Cs3Pm2AcTe6 (C2/m) by r²SCAN+rVV10 → electron density of states mass 1.2 m_e, effective density of conduction states at 300 K 3.2e+19 per cm³, distance to the next conduction band 0.27 eV, hole mass 0.68 m_e, hole density of states mass 1.2 m_e, effective density of valence states at 300 K 3.4e+19 per cm³
CrGeSe3 (R-3) by r²SCAN+rVV10 → electron density of states mass 1.2 m_e, effective density of conduction states at 300 K 3.2e+19 per cm³, distance to the next conduction band of its spin 0.58 eV, distance to the conduction bottom of the other spin 0.13 eV, hole mass 2.4 m_e, hole density of states mass 4.9 m_e
Bi2GeTe4 (R-3m) by r²SCAN+rVV10 → electron density of states mass 0.70 m_e, effective density of conduction states at 300 K 1.5e+19 per cm³, distance to the next conduction band 0.02 eV, hole mass 0.25 m_e, hole density of states mass 0.34 m_e, effective density of valence states at 300 K 5e+18 per cm³
Pb2O3 (R-3) by DFT-r2SCAN → electron density of states mass 1.4 m_e, effective density of conduction states at 300 K 4.4e+19 per cm³, distance to the next conduction band 1.53 eV, hole mass 1.4 m_e, hole density of states mass 5.5 m_e, effective density of valence states at 300 K 3.2e+20 per cm³